First-principles data

Within DFT-PBEsol, Co2Ni3Ag (P4/mmm) (+1.5% (001) biaxial strain) is found to have a lowest zone-centre optic mode frequency (negative when imaginary) of 92.54 cm-1.